Simulation summary

Q: What does transition-state theory on rev-vdW-DF2//r2SCAN+rVV10 give for the reaction Ta(NtBu)(NMe2)3 → C10H26N4Ta* + H* (by C-H scission; Ta(NtBu)(NMe2)3 = (tert-butylimido)tris(dimethylamido)tantalum) at a full inhibitor layer of (dimethylamino)trimethylsilane (bound by SiMe3(NMe2) → SiC5H14N* + ½ H2; 2.0 per nm²) on bare Mo(110) (1.54 nm² cell, gas at 10 Pa) (remark: not checked against measurements; a product has no bond to the surface, and might desorb; with estimated vibrations)?
A: The lg(k_rev/s⁻¹), T = 250 °C is 7.7.

Task: estimate the transition-state theory on optB88-vdW//r2SCAN+rVV10 result for the reaction O-[C3H9Si]* + Hf(NMe2)4 → O-Hf(NMe2)3* + [C3H9Si]NMe2 (Hf(NMe2)4 = tetrakis(dimethylamido)hafnium) at a full inhibitor layer of (dimethylamino)trimethylsilane (bound by SiMe3(NMe2) + H* → SiC3H9* + C2H7N; 2.8 per nm²), less one molecule per cell, on wurtzite CoO(0001) with 5.7 bridging OH per nm² (a model of native cobalt oxide) (1.40 nm² surface unit cell, gas-phase pressure of 10 Pa) (remark: not checked against measurements; this method nearly closes the oxide's gap; with estimated vibrations).
Answer: log10 of the net rate per site in s⁻¹ at 150 °C, ignoring competing reactions -9.2, log10 of the net rate per site in s⁻¹ at 250 °C, ignoring competing reactions -8.9 and log10 of the net rate per site in s⁻¹ at 350 °C, ignoring competing reactions -8.6

Task: estimate the r2SCAN+rVV10 result for tetraisopropoxohafnium adsorbed on a full inhibitor layer of (dimethylamino)trimethylsilane (bound by SiMe3(NMe2) → SiC5H14N* + ½ H2; 1.9 per nm²) on bare Ru(0001) slab (supercell area of 1.57 nm²).
Answer: shortest oxygen–hydrogen distance, from the molecule to an inhibitor 2.47 Å

Q: What does optB88-vdW//r2SCAN+rVV10 give for the reaction [C4H9O3P]H* + MoCl5 → [C4H9O3P]MoCl4* + HCl at a full inhibitor layer of butylphosphonic acid (bound by BuPO3H2 → PC4H10O3* + ½ H2; 5.4 per nm²) on bare Co(0001) slab (supercell area of 1.47 nm²) (remark: not checked against measurements; from a constrained structure, not a true saddle)?
A: The apparent activation energy relative to the separated reactants is 4.27 eV.

Q: What does optB88-vdW//r2SCAN+rVV10 give for the reaction [C6H6N]* + TiBr4 → Br* + [C6H6N]TiBr3 at a full inhibitor layer of aniline (bound by aniline → C6H6N* + ½ H2; 4.5 per nm²) on pristine (100) surface of TiN (supercell area of 1.78 nm²) (remark: not checked against measurements; other bonds change too)?
A: The reaction energy to the adsorbed products, relative to the separated reactants is 0.27 eV and the reaction energy from the separated reactants to the separated products is 1.28 eV.

Task: estimate the optB88-vdW//r2SCAN+rVV10 result for the reaction RuO4 → RuO3* + O* on bare Cu(100) slab (supercell area of 1.01 nm²) (remark: not checked against measurements; the path was followed in a higher electronic state).
Answer: reaction energy from the separated reactants to the adsorbed products, with the surface annealed -3.24 eV

Task: estimate the optB88-vdW//r2SCAN+rVV10 result for the reaction [C2H6N]* + MoO2Cl2 → Cl* + [C2H6N]MoO2Cl at a full inhibitor layer of (dimethylamino)trimethylsilane (bound by SiMe3(NMe2) + F* → C2H6N* + SiC3H9F; 2.5 per nm²), less one molecule per cell, on a-HfO₂ (F coverage: 6.7 nm⁻²) (supercell area of 1.19 nm²) (remark: not checked against measurements; one patch of a glass that a learned potential made; other bonds change too; the slab has a lower form).
Answer: reaction energy to the adsorbed products, relative to the separated reactants -2.25 eV and reaction energy from the separated reactants to the separated products -0.79 eV

Q: What does optB88-vdW//r2SCAN+rVV10 give for tricarbonyl(trimethylenemethane)ruthenium adsorbed on a full inhibitor layer of 1,3-diisopropylimidazol-2-ylidene (bound by IiPr + H* → C9H17N2*; 0.7 per nm²) on a-SiO₂ slab with 4.1 surface OH per nm² (supercell area of 1.45 nm²) (remark: not checked against measurements; one patch of a glass that a learned potential made; the slab has a lower form)?
A: The molecular ΔE_ads (negative for binding) is -0.88 eV.

Task: estimate the transition-state theory on ωB97M-V//r2SCAN+rVV10 result for the reaction Ge-H* + B2H6 → Ge-B2H5* + H2 on Ge(100)-(2×1), with one H on each dimer atom (1.28 nm² cell, gas at 10 Pa) (remark: not checked against measurements; other bonds change too).
Answer: log10 of the desorption rate constant of the gaseous product in s⁻¹ at 250 °C 12.2

Q: What does transition-state theory on rev-vdW-DF2//r2SCAN+rVV10 give for tris(cyclopentadienyl)lanthanum adsorbed on a full inhibitor layer of butanethiol (bound by BuSH → C4H9S* + ½ H2; 6.1 per nm²) on bare W(110) (1.48 nm² cell, gas at 10 Pa) (remark: not checked against measurements; with estimated vibrations)?
A: The log10 of the fractional coverage of physisorbed or chemisorbed intact molecules in equilibrium with the gas at 250 °C, not counting reactions is -9.3.

Task: estimate the transition-state theory on ωB97M-V//r2SCAN+rVV10 result for the reaction Ru(cymene)(chd·H)* + H2 → Ru(chd·H)(H2)* + cymene (with further changes of bonds) on Si(100)-(2×1), with one H on each dimer atom, carrying the product of Si-H* + Ru(cymene)(chd) → Si-Ru(cymene)(chd·H)* (1.18 nm² cell, gas at 10 Pa) (remark: not checked against measurements; a lower path may exist; the precursor's own reaction is doubtful; with estimated vibrations).
Answer: log10 of the first-order rate constant for reaction of the adsorbed species, in s⁻¹, at 250 °C -2.2

Task: estimate the transition-state theory on HSE06-D3(BJ)//r2SCAN+rVV10 result for MoO2Cl2 adsorbed on a full inhibitor layer of 3-hexyne (bound by hexyne + H* → C6H11*; 2.7 per nm²), less one molecule per cell, on amorphous WO3 with 4.1 OH per nm² (a model of tungsten's native oxide) (1.46 nm² cell, gas at 10 Pa) (remark: not checked against measurements; one patch of a glass that a learned potential made; with estimated vibrations).
Answer: log10 of the fractional coverage of physisorbed or chemisorbed intact molecules in equilibrium with the gas at 400 °C, not counting reactions -7.7

Task: estimate the optB88-vdW//r2SCAN+rVV10 result for the reaction Ru(dmbd)(CO)3 → C9H9O3Ru* + H* (by C-H scission, on the surface's metal atoms; Ru(dmbd)(CO)3 = tricarbonyl(2,3-dimethylbutadiene)ruthenium) on distorted cubic TaN(100), bare (supercell area of 1.54 nm²) (remark: r2SCAN+rVV10 missed its lab check on barriers; a structure isn't fully relaxed; its electronic state is in doubt; other bonds change too; the ideal slab's distortion is peculiar to this cell).
Answer: apparent activation energy relative to the separated reactants -1.89 eV

Q: What does r2SCAN+rVV10 give for the reaction O-[C3H9Si]* + MoO2Cl2 → O-MoOCl2(O[C3H9Si])* at a full inhibitor layer of (dimethylamino)trimethylsilane (bound by SiMe3(NMe2) + H* → SiC3H9* + C2H7N; 2.8 per nm²) on hydroxylated wurtzite ZnO(0001), with 5.6 bridging OH per nm² (1.44 nm² cell) (remark: not checked against measurements; other bonds change too; the polar slab has an unscreened field)?
A: The reaction energy to the adsorbed products, relative to the separated reactants is -1.45 eV.

Q: What does transition-state theory on rev-vdW-DF2//r2SCAN+rVV10 give for the reaction Ru(EtCp)* + H2 → RuH(EtCp)* + H* (with that H on an atom that held the fragment) on Ru(EtCp)(NC4H4)-exposed amorphous Al₂O₃ (7.2 OH·nm⁻²) carrying O-Ru(EtCp)* from reaction with O-H*, with pyrrole released (1.11 nm² surface unit cell, gas-phase pressure of 10 Pa) (remark: not checked against measurements; one patch of a glass that a learned potential made; the precursor's own reaction is doubtful; the reference surface relaxed to a lower form; the slab has a lower form)?
A: The Ea(from adsorbed state, 250 °C) in the Arrhenius rate law is 0.91 eV, the log10 of the first-order rate constant for reaction of the adsorbed species, in s⁻¹, at 250 °C is 4.3 and the log10 of forward reaction events per site per second at 250 °C, disregarding the reverse reaction is -5.4.

Task: estimate the transition-state theory on rev-vdW-DF2//r2SCAN+rVV10 result for the reaction N-H* + HfCl4 → N-HfCl3* + HCl at a full inhibitor layer of octylphosphonic acid (bound by OctPO3H2 + NH2* → PC8H18O3* + NH3; 4.3 per nm²), less one molecule per cell, on amorphous Si3N4 with 4.3 NH2 and 4.3 NH per nm² (1.16 nm² cell, gas at 10 Pa) (remark: not checked against measurements; its edge-sharing tetrahedra may be unusually reactive; one patch of a glass that a learned potential made; the reference layer relaxed to a lower form; the slab has a lower form; with estimated vibrations).
Answer: log10 of the net rate per site in s⁻¹ at 150 °C, ignoring competing reactions -18.3, log10 of the net rate per site in s⁻¹ at 250 °C, ignoring competing reactions -15.1 and log10 of the net rate per site in s⁻¹ at 350 °C, ignoring competing reactions -13.0